Relaxed structures from a DFT study of these cases:
- a Si vacancy with added 2 H near the interface of Si4O5N2 on Si(001)
- a Si vacancy near the interface of Si4O5N2 on Si(001)

They can include metastable forms and reference structures, such as a clean host or a free molecule. Learned potentials proposed many of the starting structures, and made any amorphous part.

A periodic cell (H8N22O54Si153, charge +2), relaxed in r2SCAN:
237
Lattice="11.5491 0 0 0 11.5491 0 -0.5436 -0.5228 28.8671" pbc="T T T"
O 10.919 7.304 0.167
O 0.408 11.348 0.299
O 3.318 11.325 0.325
Si 10.313 11.423 0.489
Si 2.208 3.555 0.641
Si 9.306 3.853 0.582
O 5.169 6.024 0.591
Si 4.96 11.253 0.625
Si 4.587 7.534 0.651
Si 5.216 3.286 0.823
Si 9.473 7.45 1.003
Si 2.285 7.587 1.009
Si 1.858 11.349 1.115
Si 9.569 1.79 1.809
O 5.563 8.071 1.842
Si 5.483 5.237 2.036
Si 1.797 5.523 2.012
Si 9.557 9.584 1.953
Si 5.498 1.458 2.134
Si 1.845 1.826 2.227
Si 9.377 5.523 2.238
Si 5.543 9.662 2.288
Si 1.828 9.42 2.377
Si 7.594 1.718 3.261
Si 11.361 1.856 3.407
Si 7.392 5.607 3.422
Si 11.41 5.557 3.42
Si 7.625 9.653 3.387
Si 3.652 5.555 3.496
Si 11.344 9.454 3.505
Si 3.706 1.721 3.624
Si 3.697 9.563 3.74
Si 7.504 3.647 4.73
Si 7.503 7.611 4.701
Si 7.591 -0.068 4.817
Si 11.363 7.496 4.803
Si 11.37 11.444 4.781
Si 3.705 3.683 4.91
Si 11.385 3.702 4.854
Si 3.704 7.505 4.866
Si 3.652 11.446 5.052
Si 9.414 7.526 6.124
Si 9.482 -0.112 6.192
Si 1.752 3.679 6.23
Si 5.652 3.668 6.209
Si 9.42 3.698 6.155
Si 1.742 7.53 6.178
Si 5.646 7.55 6.176
Si 5.67 11.422 6.223
Si 1.674 11.431 6.251
Si 5.655 5.621 7.545
Si 9.425 5.627 7.531
Si 1.718 9.467 7.528
Si 5.624 9.469 7.545
Si 9.453 9.465 7.501
Si 1.73 1.779 7.608
Si 5.637 1.767 7.592
Si 9.459 1.793 7.564
Si 1.751 5.625 7.569
Si 3.69 1.751 8.912
Si 7.548 1.762 8.946
Si 11.366 1.776 8.949
Si 3.705 5.629 8.906
Si 7.541 5.624 8.943
Si 11.359 5.629 8.914
Si 3.657 9.487 8.864
Si 7.546 9.465 8.9
Si 11.363 9.475 8.893
Si 3.667 7.587 10.248
Si -0.173 -0.168 10.293
Si 3.67 -0.174 10.267
Si 7.533 -0.181 10.29
Si -0.172 3.696 10.281
Si 3.698 3.674 10.251
Si 7.536 3.691 10.286
Si -0.165 7.579 10.265
Si 7.535 7.562 10.289
Si 5.583 -0.183 11.635
Si 1.776 3.647 11.61
Si 5.605 3.686 11.632
Si 9.46 3.657 11.633
Si 5.578 7.641 11.622
Si 9.479 7.594 11.635
Si 1.767 -0.179 11.656
Si 9.454 -0.174 11.658
Si 1.753 7.553 11.65
Si 1.77 5.564 12.941
Si 9.51 5.625 12.888
Si 5.526 5.683 12.88
Si 1.752 1.744 13.026
Si 5.6 1.731 12.979
Si 9.425 1.74 13.021
Si 1.813 9.469 13.056
Si 5.623 9.516 13.104
Si 9.445 9.486 13.066
Si 7.52 5.793 14.061
Si -0.142 5.448 14.307
Si -0.199 1.664 14.378
Si 7.489 1.73 14.383
Si 3.703 1.764 14.366
Si 3.65 5.668 14.354
Si -0.137 9.4 14.385
Si 3.706 9.445 14.517
Si 7.562 9.633 14.519
Si 7.314 3.871 15.289
Si 0.001 7.381 15.551
Si 7.497 7.57 15.612
Si 3.685 3.716 15.709
Si -0.194 -0.249 15.803
Si 3.749 -0.102 15.81
Si 11.211 3.539 15.791
Si 3.617 7.482 15.858
Si 7.628 -0.003 16.06
Si 9.53 7.061 16.701
Si 9.037 3.863 16.759
Si 5.623 4.44 16.833
Si 1.748 0.063 17.04
H 1.724 1.706 17
Si 1.727 3.381 16.968
Si 5.697 6.801 16.968
Si 5.591 -0.023 17.312
N 9.302 5.452 17.413
Si 9.684 -0.03 17.481
H 1.583 7.792 17.539
O 8.316 2.775 17.807
O 1.095 8.277 18.236
O 5.37 10.119 18.193
H 10.971 7.867 18.337
N 5.657 1.355 18.437
O 6.059 3.964 18.375
O 10.265 1.123 18.532
O 1.982 3.642 18.549
O 6.27 6.958 18.507
N 9.952 7.66 18.454
O 9.502 10.223 18.463
Si 6.91 2.6 18.63
Si 9.734 5.95 18.959
Si 1.854 -0.013 19.437
O 11.172 5.425 19.443
O 3.371 8.695 19.482
Si 9.372 8.992 19.492
Si 4.421 9.943 19.521
N 3.572 -0.089 19.604
Si 1.769 8.486 19.717
Si 4.564 1.324 19.816
Si 7.118 7.03 19.89
Si 10.861 1.353 20.047
N 1.049 1.507 19.977
N 7.793 8.64 19.986
O 7.425 2.304 20.12
Si 1.952 3.037 20.081
N 8.511 5.939 20.105
N 1.203 10.079 20.184
N 3.509 2.521 20.599
O 1.348 7.136 20.597
O 7.554 -0.325 20.779
Si 0.471 5.72 20.814
O 10.377 9.075 20.795
O 5.396 9.664 20.779
O 10.564 0.039 20.929
O 10.162 2.553 20.881
H 6.136 6.795 20.943
O 1.374 4.33 20.959
Si 6.995 9.729 21.058
Si 7.074 1.166 21.246
Si -0.123 10.268 21.266
N 5.393 1.143 21.357
Si 9.035 5.662 21.743
N 10.774 5.893 22.016
H 2.933 0.511 22.099
Si 3.912 1.601 22.109
O 8.633 4.168 22.208
Si 9.275 2.688 22.269
O 8.041 1.635 22.448
O 8.1 6.726 22.514
O 7.315 9.267 22.579
O 0.474 10.448 22.751
Si 7.231 7.821 23.324
O 5.646 7.436 23.361
O 10.211 2.457 23.551
O 3.979 2.051 23.664
Si 10.983 6.182 23.725
H 1.176 4.643 23.8
O 10.84 7.765 24.07
Si 1.009 10.938 24.239
H 7.084 4.383 24.331
N 0.875 5.465 24.31
O 3.238 8.111 24.335
O 2.529 -0.044 24.379
O 9.642 5.558 24.414
O 0.088 0.617 24.719
Si 4.714 7.52 24.69
Si 3.601 1.05 24.942
N 7.854 7.759 24.912
Si 10.481 1.708 24.966
N 7.119 4.964 25.157
N 0.892 9.511 25.156
Si 8.396 6.091 25.316
O 4.93 0.274 25.433
O 4.609 6.032 25.365
Si 10.92 8.776 25.352
O 9.804 9.939 25.412
O 9.194 0.942 25.577
Si 2.215 8.523 25.55
N 5.395 8.621 25.822
O 10.939 2.852 25.991
Si 1.365 5.564 25.973
Si 7.075 8.838 26.036
N 7.285 10.559 26.02
O 3.04 1.966 26.144
Si 5.742 5.151 26.161
O 1.815 7.096 26.205
Si 8.909 11.034 26.231
O 2.494 4.485 26.396
Si 5.951 -0.076 26.665
O 10.88 7.935 26.724
O 2.982 9.393 26.66
N 5.113 3.679 26.791
N 8.888 6.156 26.936
Si 3.418 3.303 27.02
N 0.026 5.28 27.022
Si 4.475 9.105 27.178
O 6.509 1.304 27.305
Si -0.387 3.648 27.372
O 6.306 6.043 27.406
Si 10.472 6.528 27.431
O 7.479 8.384 27.547
O 9.248 11.034 27.82
Si 6.102 2.762 27.924
Si 7.64 6.796 27.943
N 5.122 10.54 27.889
O 0.749 2.834 28.173
O 4.392 7.888 28.221
O 9.935 3.644 28.39
O 7.464 3.453 28.457
H 1.219 7.319 28.524
N 3.209 2.994 28.734

A periodic cell (H8N22O54Si153, charge +2), relaxed in r2SCAN:
237
Lattice="11.5491 0 0 0 11.5491 0 -0.5436 -0.5228 28.8671" pbc="T T T"
O 10.94 7.287 0.13
O 3.341 11.332 0.346
O 0.439 11.361 0.325
Si 10.344 11.413 0.52
Si 9.33 3.834 0.552
O 5.188 6.037 0.613
Si 4.982 11.259 0.641
Si 2.217 3.577 0.69
Si 4.613 7.549 0.673
Si 5.203 3.29 0.841
Si 9.51 7.45 0.992
Si 2.316 7.606 1.042
Si 1.887 11.365 1.147
Si 9.605 1.794 1.823
O 5.597 8.086 1.858
Si 9.604 9.577 1.978
Si 5.513 5.242 2.051
Si 1.843 5.545 2.056
Si 5.523 1.468 2.155
Si 9.437 5.516 2.217
Si 1.886 1.839 2.268
Si 5.584 9.677 2.304
Si 1.872 9.441 2.413
Si 7.628 1.734 3.281
Si 11.396 1.871 3.433
Si 7.447 5.607 3.419
Si 11.449 5.573 3.443
Si 7.668 9.664 3.411
Si 3.705 5.575 3.536
Si 11.389 9.467 3.538
Si 3.749 1.736 3.667
Si 3.748 9.589 3.775
Si 7.554 7.616 4.716
Si 7.636 -0.05 4.845
Si 11.415 -0.086 4.81
Si 7.551 3.664 4.756
Si 11.409 7.51 4.831
Si 11.43 3.719 4.878
Si 3.758 7.53 4.901
Si 3.758 3.702 4.951
Si 3.707 -0.081 5.103
Si 9.533 -0.086 6.222
Si 9.471 3.722 6.186
Si 9.463 7.548 6.15
Si 1.79 7.551 6.206
Si 5.704 7.572 6.211
Si 1.721 -0.092 6.289
Si 5.729 -0.093 6.282
Si 1.797 3.704 6.262
Si 5.707 3.693 6.256
Si 9.509 9.49 7.528
Si 1.78 1.809 7.649
Si 9.521 1.82 7.598
Si 1.802 5.652 7.604
Si 5.714 5.651 7.592
Si 9.482 5.654 7.562
Si 1.766 9.489 7.56
Si 5.689 9.492 7.592
Si 5.708 1.806 7.669
Si 3.754 5.663 8.946
Si -0.133 9.501 8.93
Si 3.706 9.512 8.896
Si 7.623 9.494 8.945
Si -0.129 1.814 9.001
Si 3.732 1.793 8.97
Si 7.645 1.808 9.019
Si -0.136 5.666 8.953
Si 7.611 5.664 8.985
Si 7.622 -0.155 10.344
Si -0.118 -0.143 10.333
Si 3.711 -0.149 10.304
Si -0.115 3.743 10.333
Si 3.741 3.727 10.315
Si -0.109 7.612 10.315
Si 3.719 7.62 10.292
Si 7.627 7.596 10.344
Si 7.647 3.756 10.358
Si 5.645 -0.152 11.637
Si 5.686 3.717 11.645
Si 5.653 7.674 11.633
Si 1.809 -0.151 11.711
Si 9.541 -0.155 11.737
Si 1.807 3.727 11.69
Si 1.805 7.594 11.703
Si 9.564 7.63 11.723
Si 9.569 3.767 11.753
Si 5.648 5.711 12.878
Si 5.65 1.758 12.978
Si 1.78 1.794 13.057
Si 9.477 1.794 13.052
Si 1.817 5.65 13.058
Si 9.694 5.734 13.092
Si 1.852 9.492 13.128
Si 5.699 9.557 13.098
Si 9.55 9.499 13.182
Si 7.616 5.813 14.104
Si 3.786 5.684 14.317
Si 7.527 1.73 14.388
Si -0.172 1.769 14.415
Si 3.749 1.815 14.352
Si 3.799 9.502 14.493
Si 7.604 9.661 14.544
Si -0.038 9.457 14.564
Si 0.056 5.679 14.653
Si 7.334 3.86 15.279
Si 7.528 7.602 15.636
Si 3.731 3.76 15.7
Si -0.22 -0.132 15.84
Si 3.777 -0.055 15.768
Si 3.889 7.52 15.795
Si 11.244 3.614 15.874
Si 7.624 0.006 16.081
Si 0.09 7.678 16.161
H 2.661 7.354 16.611
Si 9.012 3.848 16.781
Si 5.663 4.44 16.838
Si 9.453 7.102 16.799
Si 1.767 0.138 16.958
H 1.825 1.757 16.955
Si 1.774 3.413 16.964
Si 5.801 6.787 16.977
Si 5.568 -0.012 17.3
N 9.168 5.46 17.41
Si 9.632 -0.071 17.532
O 0.837 8.085 17.718
O 8.288 2.77 17.841
O 5.305 10.108 18.124
O 6.038 3.945 18.387
N 5.611 1.333 18.458
O 2.045 3.64 18.543
H 10.821 7.763 18.493
O 9.423 10.149 18.477
O 10.165 1.066 18.605
O 6.182 6.942 18.564
N 9.809 7.586 18.594
Si 6.872 2.575 18.655
Si 9.56 5.857 18.989
O 3.158 8.698 19.085
Si 1.536 8.421 19.221
Si 1.778 -0.027 19.308
O 10.979 5.234 19.408
Si 4.277 9.875 19.382
N 3.485 -0.135 19.579
Si 9.26 8.963 19.567
Si 4.498 1.265 19.826
N 0.996 1.49 19.921
N 1.016 10.006 19.853
Si 7.013 6.976 19.954
N 7.686 8.588 20.039
Si 10.818 1.317 20.089
O 7.369 2.262 20.147
Si 1.918 3.014 20.057
N 8.359 5.839 20.143
O 1.139 7.1 20.18
N 3.455 2.482 20.607
Si 0.359 5.676 20.681
O 5.22 9.529 20.661
O 10.294 9.051 20.84
O 7.41 11.157 20.762
O 10.115 2.508 20.928
O 1.315 4.33 20.892
O 10.584 0.003 20.991
H 6.017 6.751 20.995
Si 6.809 9.673 21.04
Si -0.109 10.193 21.173
Si 7 1.113 21.259
N 5.317 1.082 21.371
Si 8.965 5.623 21.764
N 10.726 5.888 21.957
H 2.848 0.498 22.108
Si 3.844 1.571 22.118
O 8.574 4.132 22.247
Si 9.209 2.646 22.301
O 7.988 1.569 22.453
O 8.057 6.733 22.505
O 7.112 9.246 22.575
O 0.671 10.331 22.588
Si 7.158 7.799 23.327
O 5.598 7.34 23.39
O 10.131 2.459 23.595
O 3.936 2.033 23.669
H 1.188 4.681 23.729
Si 10.959 6.183 23.674
O 10.802 7.767 24.012
Si 1.045 10.867 24.126
H 7.044 4.384 24.336
N 0.848 5.467 24.27
O 3.223 8.086 24.343
O 2.537 -0.082 24.388
O 9.614 5.567 24.373
O 0.044 0.525 24.494
Si 4.687 7.491 24.723
Si 10.52 1.644 24.94
N 7.823 7.762 24.897
Si 3.593 1.026 24.954
N 0.883 9.477 25.097
N 7.093 4.968 25.159
Si 8.375 6.094 25.299
Si 10.908 8.752 25.313
O 4.941 0.275 25.43
O 4.576 6.022 25.43
O 9.792 9.908 25.421
O 9.258 0.912 25.636
Si 2.194 8.493 25.551
N 5.376 8.624 25.823
Si 1.346 5.531 25.94
O -0.43 2.73 25.964
Si 7.059 8.84 26.035
N 7.29 10.56 26.034
O 3.039 1.932 26.169
Si 5.733 5.143 26.19
O 1.804 7.058 26.2
Si 8.923 11.005 26.265
O 2.468 4.441 26.364
Si 5.955 -0.072 26.672
O 10.896 7.887 26.669
O 2.952 9.364 26.671
N 5.104 3.667 26.806
N 8.879 6.155 26.914
Si 3.407 3.287 27.027
N 0.002 5.228 26.977
Si 4.456 9.11 27.183
O 6.516 1.306 27.319
Si -0.374 3.586 27.336
O 6.311 6.03 27.43
Si 10.471 6.494 27.396
O 7.473 8.378 27.542
Si 6.086 2.754 27.95
Si 7.648 6.794 27.943
N 5.111 10.547 27.887
O 9.263 10.98 27.852
O 9.851 3.539 28.225
O 4.404 7.9 28.236
O 0.712 2.846 28.262
O 7.419 3.462 28.531
H 1.236 7.321 28.557
N 3.198 3.006 28.745

A periodic cell (H8N22O54Si153, charge +2), relaxed in r2SCAN:
237
Lattice="11.5491 0 0 0 11.5491 0 -0.5436 -0.5228 28.8671" pbc="T T T"
O 10.931 7.294 0.132
O 3.334 11.329 0.343
O 0.436 11.361 0.321
Si 9.319 3.828 0.547
Si 10.341 11.411 0.518
O 5.172 6.033 0.609
Si 4.975 11.259 0.642
Si 2.204 3.573 0.702
Si 4.603 7.548 0.672
Si 5.188 3.284 0.846
Si 9.503 7.453 1.002
Si 2.308 7.603 1.045
Si 1.882 11.364 1.148
Si 9.601 1.791 1.821
O 5.602 8.086 1.843
Si 5.505 5.24 2.048
Si 9.602 9.579 1.982
Si 1.839 5.544 2.062
Si 5.519 1.464 2.158
Si 9.438 5.511 2.212
Si 1.881 1.834 2.275
Si 5.584 9.674 2.3
Si 1.868 9.441 2.414
Si 7.625 1.732 3.281
Si 11.391 1.869 3.434
Si 7.445 5.604 3.412
Si 11.445 5.571 3.445
Si 7.665 9.663 3.411
Si 3.703 5.576 3.538
Si 11.387 9.468 3.541
Si 3.746 1.734 3.671
Si 3.749 9.587 3.77
Si 7.555 7.612 4.712
Si 7.636 -0.052 4.846
Si 11.415 -0.086 4.811
Si 7.551 3.664 4.754
Si 11.409 7.509 4.831
Si 11.429 3.718 4.879
Si 3.759 7.531 4.901
Si 3.759 3.702 4.951
Si 3.709 -0.085 5.102
Si 9.464 7.548 6.15
Si 9.534 -0.087 6.222
Si 9.471 3.723 6.185
Si 1.792 7.552 6.205
Si 5.707 7.573 6.209
Si 1.723 -0.092 6.287
Si 5.731 -0.093 6.282
Si 1.798 3.705 6.261
Si 5.709 3.695 6.255
Si 9.513 9.49 7.528
Si 1.785 1.81 7.645
Si 9.526 1.82 7.596
Si 1.806 5.653 7.602
Si 5.719 5.653 7.591
Si 9.485 5.655 7.561
Si 1.77 9.489 7.559
Si 5.695 9.492 7.591
Si 5.712 1.808 7.666
Si 3.759 5.666 8.943
Si -0.127 9.502 8.929
Si 3.712 9.514 8.893
Si 7.628 9.496 8.946
Si -0.122 1.816 8.997
Si 3.737 1.796 8.965
Si 7.649 1.81 9.015
Si -0.131 5.669 8.952
Si 7.615 5.667 8.984
Si 7.63 -0.151 10.342
Si -0.108 -0.139 10.33
Si 3.721 -0.146 10.299
Si -0.105 3.745 10.328
Si 3.748 3.729 10.308
Si -0.101 7.615 10.315
Si 3.728 7.623 10.29
Si 7.636 7.599 10.344
Si 7.657 3.757 10.353
Si 5.653 -0.148 11.634
Si 5.694 3.719 11.635
Si 5.662 7.676 11.632
Si 9.551 -0.151 11.733
Si 1.821 -0.147 11.706
Si 1.818 3.734 11.686
Si 9.579 3.771 11.746
Si 1.815 7.598 11.702
Si 9.573 7.633 11.723
Si 5.664 5.708 12.87
Si 1.796 1.8 13.049
Si 5.663 1.764 12.973
Si 9.491 1.799 13.045
Si 1.829 5.655 13.058
Si 9.709 5.734 13.087
Si 1.864 9.5 13.126
Si 5.713 9.561 13.094
Si 9.562 9.507 13.179
Si 7.63 5.81 14.094
Si 3.763 1.832 14.35
Si 3.804 5.689 14.309
Si 7.54 1.736 14.381
Si -0.154 1.779 14.405
Si 3.813 9.504 14.489
Si 7.616 9.654 14.541
Si 0.067 5.694 14.648
Si -0.024 9.464 14.56
Si 7.359 3.861 15.279
Si 7.582 7.59 15.621
Si 3.756 3.775 15.709
Si -0.208 -0.12 15.834
Si 3.803 -0.044 15.757
Si 3.926 7.52 15.788
Si -0.288 3.622 15.863
Si 7.644 0.01 16.068
Si 0.064 7.689 16.155
H 2.713 7.338 16.619
Si 9.039 3.858 16.783
Si 5.695 4.455 16.839
Si 1.789 0.167 16.93
Si 9.478 7.142 16.864
H 1.855 1.785 16.957
Si 1.785 3.441 16.961
Si 5.848 6.804 16.959
Si 5.593 0.007 17.29
N 9.207 5.451 17.4
Si 9.643 -0.062 17.529
O 0.903 8.092 17.668
O 8.308 2.774 17.842
O 5.323 10.129 18.123
O 6.059 3.957 18.393
N 5.633 1.347 18.458
O 9.427 10.184 18.486
O 10.18 1.087 18.599
O 2.024 3.669 18.557
O 6.197 6.977 18.552
N 9.694 7.582 18.55
Si 6.898 2.591 18.658
Si 9.547 5.94 18.971
Si 1.53 8.561 19.078
O 3.164 8.733 19.095
Si 1.798 0.014 19.275
O 10.98 5.278 19.41
Si 4.307 9.91 19.384
Si 9.301 8.918 19.501
N 3.499 -0.111 19.578
Si 4.522 1.285 19.82
N 1.01 10.055 19.809
N 0.998 1.494 19.919
Si 7.043 7.013 19.935
Si 1.928 2.987 20.043
Si 10.814 1.325 20.085
N 8.352 5.824 20.15
N 7.718 8.611 20.069
O 7.387 2.268 20.155
O 1.284 7.089 20.257
N 3.465 2.493 20.601
O 5.232 9.546 20.666
Si 0.247 5.5 20.759
O 10.337 9.029 20.803
O 7.416 11.166 20.782
O 10.13 2.522 20.94
O 1.294 4.267 20.941
H 2.044 7.148 20.863
O 10.579 0.015 20.993
H 6.038 6.784 20.972
Si 6.833 9.677 21.052
Si -0.121 10.2 21.145
Si 7.01 1.119 21.263
N 5.326 1.103 21.372
Si 8.9 5.6 21.761
N 10.681 5.83 22
H 2.853 0.501 22.093
Si 3.85 1.574 22.114
Si 9.208 2.639 22.311
O 8.543 4.113 22.268
O 7.998 1.557 22.465
O 8.041 6.716 22.535
O 7.097 9.247 22.598
O 0.688 10.319 22.552
Si 7.14 7.796 23.336
O 5.58 7.33 23.394
O 10.138 2.471 23.602
O 3.924 2.032 23.666
Si 10.923 6.149 23.717
H 1.023 4.54 23.832
O 10.792 7.739 24.01
Si 1.038 10.857 24.099
N 0.829 5.432 24.274
O 3.208 8.077 24.329
O 2.527 -0.088 24.376
H 7.03 4.362 24.365
O 9.587 5.54 24.415
O 0.031 0.511 24.462
Si 4.674 7.487 24.729
Si 10.523 1.635 24.938
N 7.801 7.754 24.91
Si 3.581 1.023 24.95
N 0.867 9.466 25.069
N 7.066 4.963 25.175
Si 8.344 6.088 25.322
Si 10.892 8.742 25.306
O 4.93 0.273 25.426
O 4.553 6.024 25.444
O 9.778 9.898 25.411
Si 2.177 8.488 25.537
O 9.261 0.904 25.634
N 5.357 8.627 25.822
O -0.41 2.713 25.962
Si 1.328 5.52 25.951
Si 7.04 8.839 26.044
N 7.28 10.558 26.035
O 3.023 1.926 26.164
Si 5.708 5.141 26.207
O 1.781 7.051 26.175
Si 8.915 10.997 26.262
O 2.449 4.433 26.375
Si 5.943 -0.072 26.67
O 10.883 7.877 26.661
O 2.93 9.36 26.657
N 5.084 3.663 26.814
N 8.857 6.157 26.933
Si 3.391 3.276 27.034
N -0.018 5.219 26.984
Si 4.434 9.112 27.181
O 6.504 1.306 27.315
Si -0.387 3.572 27.338
O 6.292 6.034 27.44
Si 10.453 6.49 27.402
O 7.448 8.38 27.552
O 9.261 10.968 27.846
N 5.093 10.547 27.881
Si 6.07 2.75 27.957
Si 7.627 6.798 27.962
O 9.819 3.51 28.193
O 4.376 7.899 28.229
O 0.691 2.844 28.28
O 7.397 3.463 28.542
H 1.234 7.315 28.557
N 3.181 2.994 28.749

A periodic cell (H8N22O54Si153, charge +2), relaxed in r2SCAN:
237
Lattice="11.5491 0 0 0 11.5491 0 -0.5436 -0.5228 28.8671" pbc="T T T"
O 10.926 7.293 0.126
O 3.329 11.32 0.332
O 0.431 11.353 0.308
Si 9.313 3.825 0.542
Si 10.336 11.409 0.505
O 5.169 6.025 0.599
Si 4.969 11.251 0.638
Si 2.197 3.566 0.693
Si 4.596 7.538 0.663
Si 5.184 3.279 0.84
Si 9.497 7.449 0.997
Si 2.302 7.592 1.035
Si 1.876 11.354 1.137
Si 9.594 1.786 1.811
O 5.599 8.079 1.829
Si 5.5 5.234 2.04
Si 9.594 9.576 1.97
Si 5.512 1.457 2.15
Si 1.831 5.534 2.053
Si 9.431 5.505 2.206
Si 1.874 1.824 2.263
Si 5.577 9.665 2.294
Si 1.86 9.43 2.401
Si 7.62 1.723 3.272
Si 11.384 1.859 3.425
Si 7.438 5.596 3.405
Si 11.439 5.562 3.438
Si 7.659 9.654 3.402
Si 3.696 5.565 3.529
Si 11.379 9.458 3.53
Si 3.738 1.724 3.661
Si 3.739 9.574 3.76
Si 7.545 3.654 4.745
Si 7.549 7.603 4.703
Si 7.63 -0.062 4.835
Si 11.402 7.5 4.822
Si 11.407 11.452 4.801
Si 3.753 3.691 4.942
Si 11.423 3.707 4.87
Si 3.752 7.519 4.893
Si 3.7 11.451 5.09
Si 9.457 7.536 6.141
Si 9.526 -0.098 6.213
Si 5.704 3.681 6.245
Si 9.464 3.711 6.176
Si 1.784 7.54 6.197
Si 5.701 7.56 6.199
Si 1.715 -0.105 6.277
Si 5.723 -0.108 6.267
Si 1.792 3.692 6.252
Si 9.506 9.477 7.517
Si 1.778 1.796 7.636
Si 5.706 1.79 7.65
Si 9.517 1.808 7.587
Si 1.799 5.64 7.593
Si 5.713 5.64 7.58
Si 9.478 5.643 7.552
Si 1.763 9.478 7.551
Si 5.689 9.48 7.58
Si -0.138 5.655 8.943
Si 3.754 5.653 8.931
Si -0.135 9.488 8.92
Si 3.707 9.499 8.882
Si 7.622 9.482 8.934
Si -0.131 1.8 8.987
Si 3.734 1.779 8.95
Si 7.638 1.791 9.004
Si 7.608 5.653 8.976
Si -0.115 -0.154 10.322
Si 3.722 -0.16 10.287
Si 7.626 -0.167 10.335
Si -0.115 3.728 10.318
Si 3.746 3.711 10.291
Si 7.639 3.737 10.34
Si -0.108 7.601 10.306
Si 3.721 7.609 10.28
Si 7.624 7.586 10.333
Si 5.651 -0.176 11.63
Si 5.682 3.719 11.634
Si 5.653 7.666 11.624
Si 1.82 -0.175 11.689
Si 9.546 -0.174 11.731
Si 1.817 3.715 11.663
Si 9.561 3.751 11.726
Si 1.81 7.582 11.691
Si 9.562 7.621 11.709
Si 5.63 5.709 12.877
Si 5.667 1.748 12.951
Si 1.798 1.776 13.021
Si 9.482 1.785 13.038
Si 1.83 5.625 13.033
Si 9.678 5.711 13.059
Si 1.877 9.485 13.119
Si 5.694 9.539 13.103
Si 9.565 9.485 13.181
Si 7.606 5.831 14.087
Si 3.765 1.789 14.322
Si 3.777 5.749 14.335
Si -0.144 1.742 14.386
Si 7.531 1.737 14.379
Si -0.008 9.401 14.55
Si 3.804 9.405 14.517
Si 7.611 9.628 14.534
Si 0.045 5.687 14.58
Si 7.33 3.875 15.261
Si 3.767 3.763 15.633
Si 3.806 -0.092 15.732
Si 7.575 7.583 15.653
Si -0.206 -0.165 15.815
Si 11.206 3.62 15.804
Si 3.621 7.481 15.924
Si 7.635 0.001 16.053
Si 0.231 7.618 16.14
Si 1.763 3.389 16.772
Si 9.006 3.883 16.77
Si 5.667 4.492 16.819
Si 9.569 7.16 16.829
Si 1.794 0.111 16.901
Si 5.72 6.854 16.928
H 1.835 1.787 17.009
Si 5.585 0 17.282
N 9.244 5.462 17.378
Si 9.637 -0.06 17.499
O 0.936 8.075 17.737
O 8.284 2.808 17.841
O 5.323 10.138 18.145
O 6.007 3.965 18.382
N 5.621 1.353 18.453
O 2.223 3.692 18.531
H 3.066 4.185 18.532
O 6.163 6.977 18.525
N 9.711 7.599 18.531
O 9.428 10.206 18.483
O 10.173 1.105 18.564
Si 6.874 2.61 18.645
Si 9.559 5.962 18.948
Si 1.561 8.581 19.108
Si 1.805 0.012 19.245
O 3.187 8.73 19.184
O 11.001 5.31 19.401
Si 4.322 9.918 19.413
Si 9.304 8.927 19.477
N 3.496 -0.102 19.589
Si 4.533 1.275 19.821
N 1.021 10.076 19.824
N 0.993 1.536 19.852
Si 7.033 7.022 19.891
Si 10.796 1.351 20.044
N 7.717 8.618 20.04
O 7.37 2.285 20.143
Si 1.928 2.957 20.121
N 8.355 5.837 20.121
O 1.277 7.067 20.354
N 3.479 2.503 20.62
O 5.251 9.577 20.695
O 7.439 -0.373 20.771
Si 0.254 5.548 20.756
O 10.327 9.061 20.794
O 10.13 2.547 20.912
O 1.293 4.275 20.897
H 6.048 6.791 20.948
O 10.604 0.054 20.974
H 1.955 7.195 21.041
Si 6.859 9.683 21.046
Si -0.126 10.222 21.14
Si 7.025 1.125 21.249
N 5.339 1.102 21.37
Si 8.895 5.608 21.734
N 10.675 5.828 21.995
H 2.864 0.507 22.092
Si 3.876 1.564 22.132
O 8.539 4.121 22.248
Si 9.215 2.656 22.292
O 8.013 1.566 22.447
O 8.042 6.717 22.523
O 7.133 9.253 22.59
O 0.673 10.334 22.553
Si 7.15 7.801 23.326
O 5.584 7.348 23.378
O 10.152 2.478 23.579
O 3.942 2.028 23.676
Si 10.914 6.146 23.711
H 0.962 4.501 23.861
O 10.795 7.737 24.003
Si 1.032 10.863 24.1
N 0.822 5.423 24.263
O 3.209 8.079 24.315
O 2.523 -0.083 24.367
H 7.028 4.362 24.354
O 9.582 5.535 24.412
O 0.031 0.521 24.464
Si 4.677 7.49 24.716
Si 10.515 1.643 24.925
N 7.803 7.752 24.903
Si 3.579 1.017 24.958
N 0.865 9.467 25.062
N 7.063 4.959 25.167
Si 8.339 6.085 25.318
Si 10.89 8.742 25.299
O 4.924 0.261 25.428
O 4.554 6.023 25.422
O 9.778 9.902 25.396
Si 2.177 8.489 25.524
O 9.249 0.907 25.607
N 5.357 8.624 25.814
Si 1.323 5.519 25.942
O -0.427 2.723 25.951
Si 7.04 8.835 26.038
N 7.278 10.555 26.027
O 3.015 1.925 26.163
Si 5.703 5.139 26.195
O 1.775 7.051 26.154
Si 8.913 11 26.247
O 2.445 4.432 26.365
O 2.931 9.359 26.644
Si 5.942 -0.08 26.671
O 10.876 7.878 26.654
N 5.078 3.661 26.805
N 8.853 6.153 26.927
Si 3.385 3.277 27.031
N -0.021 5.221 26.978
Si 4.432 9.106 27.175
O 6.499 1.303 27.308
Si -0.392 3.575 27.333
O 6.287 6.034 27.427
Si 10.449 6.491 27.397
O 7.447 8.377 27.545
O 9.264 10.978 27.83
Si 6.064 2.748 27.95
N 5.093 10.538 27.878
Si 7.622 6.794 27.957
O 9.818 3.513 28.193
O 4.367 7.889 28.216
O 0.691 2.84 28.262
O 7.395 3.46 28.529
H 1.231 7.298 28.543
N 3.177 2.992 28.743
